crystal  system  functional  remark  reaction energy for chemisorption from the gas, with reaction at the surface (negative = exothermic) [eV]
NH2 adsorbed on α-cristobalite SiO2(101) with 2.4 OSiMe3 and 2.4 OH per nm²  coverage 0.61 per nm², reacted: its N on 1 Si, CH3 came loose from the slab, and in the surface 1 Si-C bond opened  HSE06-D3//r²SCAN+rVV10  not checked against measurements; one of several forms of this termination; other products may be lower  -0.88